Calculated properties

tetragonal S1 Sb2 Sr4 in #139
functional: vdW-DF2
calculated minimum direct energy gap: 0.762 eV

hexagonal Cu1 Ge2 La2 Ni1 in #187, +2% biaxial strain in the (0001) plane
functional: PBEsol
ε_zz (z normal to the (0001) plane): -2.613 %

triclinic As1 Ba1 Cu1 O1 Sr1 in #2
functional: r2SCAN
enthalpy of formation: -1.6 eV per atom

monoclinic Al1 Ga1 In1 Te3 in #8, +0.8% biaxial strain in the (001) plane
functional: HSE06+D3
calculated bandgap: 1.8 eV

tetragonal C1 Si13 in #119
functional: PET-OMat-S (machine-learned potential)
incompressibility: 95 GPa

trigonal Hg3 S2 Te2 Zn1 in #156, -1.2% biaxial strain in the (0001) plane
functional: Stillinger-Weber (force field)
strain energy E_s: 2.083 meV/atom
⟨σ_∥⟩ (tension positive): -1.026 GPa

CoAl5 in P4/mmm, on the lattice of AgAl5
functional: OFR2
calculated bandgap: 0.0 eV

trigonal diiron silicide in #164, -0.5% biaxial strain in the (0001) plane
functional: LDA
near-Fermi-level density of states (DOS, window half-width ≈ 0.2 eV): 0.646 states/eV per atom
spin polarization near E_F: 38.39 %
highest spin magnetic moment among all atomic sites: 2.367 Bohr magnetons
magnetocrystalline anisotropy energy (MAE, easy axis positive): -0.044 meV/atom
volumetric magnetocrystalline anisotropy K_mc (positive for easy axis, negative for easy plane): -0.698 MJ/m³
local orbital moment on the most magnetic species: 0.013 Bohr magnetons

monoclinic Ba1 Ca5 O6 in #12
functional: HSE06
V/N: 15 Å³ per atom

PbMgSSe in R-3m, R3m order with 12% unlike pairs
functional: HSE06
calculated bandgap: 0.4 eV

monoclinic As1 Au2 Ba2 Bi1 Pt2 Sn2 in #6
functional: PBEsol
V/N: 24 Å³ per atom

rhombohedral ordered Mg0.8Zn0.2S in #166, on the lattice of Mg4ZnSe5
functional: r2SCAN
mean nearest-neighbor separation: 2.712 Å
average distance from the S site to its 6 nearest neighbors: 2.718 Å